formula  space group  case  method  remark  result
Sc5GaN6  C2/m  (010) surface, 9.4 Å film  LDA  -  VBM depth below vacuum 3.94 eV
ZnFeZr6  C2/m  neutral zinc vacancy, 32-atom cell, from the pure elements  PBEsol  -  E_f 0.83 eV
Pd9PtNb2  P4/mmm  neutral niobium vacancy, 24-atom cell, from the pure elements  r²SCAN+SOC  doubtful: it includes the strain energy of another functional's geometry  E_f 2.56 eV
In5Ti2Zr  I4/mmm  -  PET-OMat-S (machine-learned potential)  -  lowest ω_opt(Γ) (< 0 if imaginary) 77.68 1/cm
CaO2  C2/c  (0 1 0) facet, 3.5 Å film  HSE06  -  VBM depth below vacuum 6.21 eV
CuSrGe  P63/mmc  neutral antisite germanium on the copper sublattice, 24-atom cell  r2SCAN  -  D(E) averaged from about 0.4 eV below to about 0.4 eV above EF 0.398 states/eV per atom
RbSbO2  C2/c  (0 0 1) facet, 4.7 Å film  r2SCAN  -  surface energy 0.28 J m⁻²
PbAgSeF  P4/nmm  (1 0 0) facet, 4.1 Å film  r2SCAN  -  VBM depth below vacuum 4.86 eV